Simulation summary

Within PET-MAD-S 1.6 (machine-learned potential), hexagonal N2SnTi3 (P63/mmc, hexagonal) (remark: without LO-TO splitting) is found to have a highest zone-center phonon of 532 cm-1.
Within DFT-r2SCAN, tetragonal GeHfZr (P4/nmm, tetragonal) (remark: without LO-TO splitting) is found to have a highest zone-center phonon of 224 cm-1.
Within DFT-HSE06, Sr2LaBiO6 (R-3) (remark: without LO-TO splitting) is found to have a highest zone-center phonon of 658 cm-1.
GdTaO4 (P2/c) (+3% shear strain between [010] and [100]) was studied in DFT-r2SCAN (remark: without LO-TO splitting), where its highest zone-center phonon equals 809 cm-1.
Within HSE06+D3(BJ), monoclinic Ga4SeTe3 (Pm, monoclinic) (+1.5% shear strain between [100] and [010]) (remark: without LO-TO splitting) is found to have a highest zone-center phonon of 301 cm-1.
Within DFT-PBEsol, rhombohedral thallium(I) iodate (R3m, rhombohedral) (remark: without LO-TO splitting) is found to have a highest zone-center phonon of 691 cm-1.
orthorhombic Ge5La (Immm, orthorhombic) (+1.5% biaxial strain in the (100) plane) was studied in DFT-r2SCAN (remark: without LO-TO splitting), where its highest zone-center phonon equals 213 cm-1.
Within DFT-r2SCAN, tetragonal Co2FeNPd (P4/mmm, tetragonal) (+2.25% shear strain between [110] and [001]) (remark: without LO-TO splitting) is found to have a highest zone-center phonon of 661 cm-1.
orthorhombic AgAlMo5Ti (Pmm2, orthorhombic) was studied in DFT-PBEsol (remark: without LO-TO splitting), where its highest zone-center phonon equals 330 cm-1.
Within DFT-PBEsol, rhombohedral Lu2Ni3Ru (R-3m, rhombohedral) (-3.6% biaxial strain in the (10-10) plane) (remark: without LO-TO splitting) is found to have a highest zone-center phonon of 331 cm-1.
tetragonal AgBr2Cl4Fr2Sc (I4/mmm, tetragonal) was studied in DFT-PBEsol (remark: without LO-TO splitting), where its highest zone-center phonon equals 280 cm-1.
monoclinic Bi3ScSe4Te2 (Cm, monoclinic) was studied in rVV10 (remark: without LO-TO splitting), where its highest zone-center phonon equals 209 cm-1.